DFT results

formula, space group, system, functional, remark, result
Si at the (11-23)[1-100] symmetric tilt grain boundary in hcp Ru, -, one solute atom per 0.83 nm², DFT (PBEsol), the same calculation in r2SCAN missed its lab check, min E_seg vs. substitutional solute in bulk Ru (E_seg < 0: segregation favored) -1.06 eV
TiN, "Fm-3m, cubic", "under a constant hydrostatic pressure of 4 GPa, in shear on (110) along [1-10], other stresses relaxed, stress and strain counted from the hydrostatic state", RPBE, -, Cauchy shear stress at 1.4% shear strain 3.24 GPa; Cauchy shear stress at 3.5% shear strain 7.89 GPa; Cauchy shear stress at 7% shear strain 15.1 GPa; Cauchy shear stress at 10.5% shear strain 21.5 GPa
the reaction Si2H6* + Cl* → SiH3SiH2* + HCl* on Cu(111), -, -, r2SCAN+rVV10//rev-vdW-DF2, not checked against measurements; an adsorbate has partly split, energy of reaction with all species adsorbed separately 1.25 eV
"Cu2O(100) model of the Cu native oxide, with 5.6 bridging OH sites per nm²", -, "reaction C6H11O* + H2O → C6H12O + OH* at a full inhibitor layer of 3-hexyne (bound by hexyne + H* → C6H11*; 2.8 per nm²), 1.43 nm² cell", HSE06-D3(BJ)//r2SCAN+rVV10, r2SCAN+rVV10 missed its lab check on layers' densities and losses; the adsorbed and transition states count from slightly different forms of the surface; the reference surface relaxed to a lower form, ΔE‡ (from the adsorbed state) 0.91 eV
organosilicate glass (SiCOH) with CH2 as a quarter of its bridges (modelled as Si32C16O48H32), -, "reaction Si-O + H2O → Si-OH + H-O of one molecule with one Si-O bond, at one 1.62 Å bond picked for a low product, with the attacked Si bonded to 4 O, and the leaving O to 2 Si at an angle of 162° to the bond", PBE0-D3(BJ) on r2SCAN+rVV10 geometries, not checked against measurements; the glass is a bond-switching model, energy of the molecular precursor state relative to the gas-phase molecule plus the empty glass -0.30 eV
Ta, "Im-3m, cubic", "in shear on (110) along [1-11], other stresses relaxed", RPBE, the same calculation in r2SCAN missed its lab check, theoretical shear strength at the first true-stress peak 7.06 GPa
AlN, -, "vanadium dopant on an Al site, charge +2, no free-carrier scattering, 1e20 defects/cm³, 300 K, relaxation-time approximation", PBEsol (partly with r2SCAN force constants) + T-matrix and Boltzmann transport, the same calculation in r2SCAN missed its lab check on dopants that give free carriers; the defect's scattering is probably a little low, phonon frequency at 50% thermal conductivity accumulation 3.8 THz; mean free path below which phonons carry 50% of the heat 400 nm
Ge, -, O in an interstitial position (O(i)), hybrid DFT (HSE06), -, minimum O–Ge interatomic distance in charge state 0 1.75 Å
ordered Hf0.5Zr0.5O2, "Cmmm, orthorhombic", Co dopant on a Zr site (CoZr), hybrid DFT (HSE06), less sure for a partly filled d or f shell; the host's gap may be too narrow; this method missed its lab check, (0/1−) level relative to the valence band maximum 0.60 eV; (0/1−) level's depth below the conduction band minimum 4.71 eV; (1−/2−) level relative to the valence band maximum 1.89 eV; (1−/2−) level's depth below the conduction band minimum 3.43 eV
the reaction Al(C2H5)* + H* → Al* + C2H6* on Al/Sc-terminated Al3Sc(111), -, -, harmonic transition-state theory on optB88-vdW//rev-vdW-DF2, the same calculation in rev-vdW-DF2 missed its lab check on barriers, "log10 of the forward rate constant in s⁻¹ at 200 °C, per site at unit coverages -7.8; log10 of the forward rate constant in s⁻¹ at 300 °C, per site at unit coverages -4.1; log10 of the forward rate constant in s⁻¹ at 400 °C, per site at unit coverages -1.5; base-10 logarithm of the per-site reverse rate constant in s⁻¹ at 300 °C and unit coverages -2.8"
gas-phase protolysis Ni(tmeda)Cl2 + HI → Ni(tmeda)ClI + HCl, -, tmeda: tetramethylethylenediamine, ωB97M-V//ωB97X-D3(BJ), -, Eckart tunnelling factor κ at 100 °C for the highest TS 1; Eckart tunnelling factor κ at 200 °C for the highest TS 1; Eckart tunnelling factor κ at 300 °C for the highest TS 1; Eckart tunnelling factor κ at 400 °C for the highest TS 1
wurtzite GaN, P63mc, "Na migration by the interstitial mechanism, path: the lowest for long-range travel along one line, charge +1", hybrid DFT (HSE06), not checked against measurements, "migration barrier Em 2.47 eV; migration volume (positive if pressure raises the barrier) 4.7 Å3; dE_m/dε for in-plane biaxial strain, (001) plane (ε > 0 in tension) -206 meV/%; slope of the hopping barrier versus tensile strain for uniaxial loading along [100] -70 meV/%"
"Si:HfO2 in the antipolar Pbca phase, 6.25 cation% Si", -, "clamped to the polar phase's (001) plane at 0% biaxial strain, in its own lowest orientation, one quasi-random Hf30Si2O64 cell", r2SCAN+rVV10, not checked against measurements, shortest axis of the pseudocubic unit cell 4.988 Å; intermediate pseudocubic lattice constant 5.006 Å; largest pseudocubic lattice parameter 5.270 Å
"amorphous multicomponent oxide with In, Ga and Zn cations in a mole ratio of 5:1:6", -, "O atom (neighbours Zn at 2.12 Å (which has 4 O), In at 2.13 Å (5 O), In at 2.16 Å (5 O), Zn at 2.17 Å (5 O); 2.27 Å from the defect) at an O vacancy (charge +2; the missing O was bonded to 1 In and 3 Zn; nearest metals Zn at 2.0 Å, In at 2.3 Å, Zn at 2.4 Å, Zn at 2.5 Å and In at 3.6 Å)", LAK ΔSCF on r2SCAN geometries, "not checked against measurements; a learned potential made the glass; without the cell's charged background, about 0.2 eV higher per unit of positive charge", oxygen 1s core-level binding energy minus its mean value in the film without defects 0.28 eV
Si(100) 2×1 with both atoms of every dimer bearing one Cl, -, "etch step (*Si)2(*SiCl)Si• + F2(g) → (*Si)2(*SiCl)SiF + F(g) (the dangling bond taking F from F2), 1.18 nm² cell", r2SCAN+rVV10, not checked against measurements; other bonds change too, ΔE (separated reactants → separated products) -4.09 eV
"strontium-doped ZrO2 in the polar Pca2_1 phase, Sr on 3.12% of cation sites with compensating V_O on 1.56% of O sites", -, "stress-free, one quasi-random Zr31SrO63 cell", r2SCAN+rVV10, -, effective coordination number of strontium 6.3; mean bond length around Sr 2.443 Å; effective coordination number of zirconium 6.6; mean bond length around Zr 2.143 Å; effective coordination number of oxygen 3.3; mean bond length around O 2.144 Å
Pt, "Fm-3m, cubic", "adsorbed H* on the (111) facet, unreconstructed, with the A step (close-packed, with a square microfacet), on the vicinal (557) surface with terraces 13.6 Å wide, one H per 8.3 Å of step, with H at the step, bonded to 1 Pt of the step's edge", DFT (PBEsol), -, vertical distance above the unrelaxed step edge 1.44 Å; lateral offset from the unrelaxed step edge toward the lower terrace 0.10 Å; minimum H-Pt distance 1.57 Å
the gas-phase ion-pair formation e⁻ + SiMe3(OEt) → SiMe3⁺ + OEt⁻ + e⁻, -, -, ωB97M-V//ωB97X-D3(BJ), not checked against measurements, thermochemical threshold at 0 K 9.56 eV
ZrO2, "Pca2_1, orthorhombic", "Cl dopant on an O site (ClO), on the 4a site with 3 Zr + 1 O neighbours at a mean 2.23 Å", hybrid DFT (HSE06), the carriers may be the host's own; may be too deep; a charge may not be stable; this method missed its lab check on levels, emission bandwidth at 300 K for hole capture by a center of charge 0 0.59 eV
the coincidence interface of Al3Sc(111) with Ta-terminated WC-type TaN(0001), -, "matched at 1:4 surface cells, rotated by 0°, TaN strained by -1.6% and -1.6%", DFT (PBEsol), the same calculation in r2SCAN missed its lab check; an idealized interface, work of adhesion 4.43 J/m2
amorphous SiO2 on (010) β-Ga2O3, -, O atom (bonded to 2 Si at 1.61 Å with an angle of 127°; 6.2 Å into the amorphous SiO2 from the interface) in a stack, r2SCAN ΔSCF on HSE06 geometries, atoms' shifts narrowly missed their lab check; one small model of the interface; includes this model's interface dipole, O 1s core-level shift relative to the mean binding energy inside the β-Ga2O3 0.81 eV
"CoSi2(111) (bare, Si-Co-Si termination)", -, "surface Co atom (bonded to 7 Si, and to Cl of the adsorbate; 0.5 Å below the adsorbate-free surface's top heavy atom) beside reacted SiH3Cl (split into SiH3 (on Co and Si) and Cl (on Co and Si)), coverage 0.91 per nm²", r2SCAN ΔSCF on r2SCAN+rVV10 geometries, "its lab check passed, but had no case like this; its calibration, in a metal, may not carry over; other products may be lower", "binding energy of the Co 2p3/2 photoemission line (zero at the Fermi level, calibrated using one measured line) 778.23 eV"
gas-phase dipolar dissociation e⁻ + Ru(CO)3 → Ru(CO)2⁻ + CO⁺ + e⁻, -, -, B2GP-PLYP-D3(BJ)//ωB97X-D3(BJ), not checked against measurements, thermochemical threshold at 0 K 14.39 eV
gas-phase reaction Ru(C2H5)Cp(CO) + Si(OH)3(Si(OH)3) → Ru(Si(OH)3)2(C2H5)Cp(CO), -, "second reactant: a molecular model of an oxygen vacancy, which is an Si-Si bond; surface modeled: silica", PW6B95-D3(BJ)//ωB97X-D3(BJ), not checked against measurements, activation enthalpy ΔH‡ at 298 K for the singlet pathway from isolated reactants 58.5 kJ/mol